Calculated properties

| Crystal | Space group | Method | Remark | Result |
|---|---|---|---|---|
| MgAl₂Se₄(0001) [R-3m] on a RbTbSe₂(10-14) [R-3m] substrate | - | r2SCAN+rVV10 | - | work of separation 0.224 J m-2; minimum atom–atom distance between film and substrate 3.54 angstrom; interface dipole potential 0.0251 eV |
| Cu₃Li₂(001) | P-1 | r2SCAN | - | surface energy σ 0.9 J m-2 |
| FePt(101) [P4/mmm] on a NdHg(111) [Pm-3m] substrate | - | r2SCAN+rVV10 | - | work of separation 2.74 J m-2; minimum atom–atom distance between film and substrate 2.48 angstrom; work function difference (FePt minus NdHg) 2.27 eV |
| junction between ZnCdSe (Zn fraction 0.375) and Hg₀.₂₅Zn₀.₃₁₂₅Cd₀.₄₃₇₅S₀.₁₂₅Se₀.₈₇₅, strained to InP (001) | - | HSE06+SOC | - | CBO (Hg₀.₂₅Zn₀.₃₁₂₅Cd₀.₄₃₇₅S₀.₁₂₅Se₀.₈₇₅ relative to Zn₀.₃₇₅Cd₀.₆₂₅Se) -0.342 eV; VBO (Zn₀.₃₇₅Cd₀.₆₂₅Se relative to Hg₀.₂₅Zn₀.₃₁₂₅Cd₀.₄₃₇₅S₀.₁₂₅Se₀.₈₇₅) -0.122 eV; computed band gap of Zn₀.₃₇₅Cd₀.₆₂₅Se 1.62 eV; computed band gap of Hg₀.₂₅Zn₀.₃₁₂₅Cd₀.₄₃₇₅S₀.₁₂₅Se₀.₈₇₅ 1.16 eV |
| film of GdNbO₄(010) [C2/c] on CaO₂(001) [I4/mmm], fit 2 | - | r2SCAN+rVV10 with HSE06 band edges | 4f levels left out | VBO (GdNbO₄ relative to CaO₂) -1.78 eV; CBO (GdNbO₄ relative to CaO₂) -1.71 eV |
| Ta₄N₅(001) [I4/m] on a SiC₂N₄(100) [Pn-3m] substrate | - | r2SCAN+rVV10 | - | minimum atom–atom distance between film and substrate 2.07 angstrom; interface dipole potential -3.92 eV |
| Au(100) [Fm-3m] on a MgB₇(010) [Imma] substrate, fit 4 | - | r2SCAN+rVV10 | - | minimum atom–atom distance between film and substrate 2.16 angstrom; interface dipole potential 1.43 eV |
| R-3m AgScO2(0001) on P-4m2 AlInP2(100) [zincblende (110)], fit 3 | - | r2SCAN+rVV10 with HSE06 band edges | - | VBO (AgScO₂ relative to AlInP₂) -0.915 eV; CBO (AgScO₂ relative to AlInP₂) 0.420 eV |
| SiGe(110) [F-43m] on a ZnS(110) [F-43m] substrate | - | r2SCAN+rVV10 | - | work of separation 1.90 J m-2; minimum atom–atom distance between film and substrate 2.25 angstrom; interface dipole potential 0.543 eV |
| P-42m AgIn5Se8(001) on Ima2 Sr2In2O5(100) | - | r2SCAN+rVV10 | - | minimum atom–atom distance between film and substrate 2.00 angstrom |
| Ag(100) [Fm-3m] on an AgScO₂(01-12) [R-3m] substrate | - | r2SCAN+rVV10 | - | minimum atom–atom distance between film and substrate 2.37 angstrom; interface dipole potential 0.319 eV |
| SnSe(010) [Cmcm] contacted by CuAl(001) [C2/m] | - | r2SCAN+rVV10 with HSE06 band edges | this method failed a lab check: a barrier's change between two metals on one substrate | n-SBH 0.0309 eV; p-SBH 0.459 eV |
| Pnma NiGe(101) on I4/mmm Sr4P2O(110) | - | r2SCAN+rVV10 with HSE06 band edges | this method failed a lab check: a barrier's change between two metals on one substrate | n-SBH 1.38 eV; p-SBH 0.522 eV |
| MoTeSe/GaTe heterobilayer | - | HSE06 with r2SCAN's spin-orbit shift | - | computed band gap of GaTe 2.11 eV; computed band gap of MoTeSe 1.59 eV |
| TaO₂(100) [P4₂/mnm] on a GaF₃(0001) [R-3c] substrate | - | r2SCAN+rVV10 | this method failed a lab check: work of separation | work of separation 2.60 J m-2 |
| SrS(100) [Fm-3m] on a BaTiO₃(010) [Amm2] substrate | - | r2SCAN+rVV10 | - | work of separation 0.757 J m-2; minimum atom–atom distance between film and substrate 2.37 angstrom; interface dipole potential -0.522 eV |